DFT results

According to GGA-PBEsol, SnIn in P63/mmc, hexagonal (remark: doubtful) has an average band velocity magnitude at EF of 10.81 10⁵ m/s.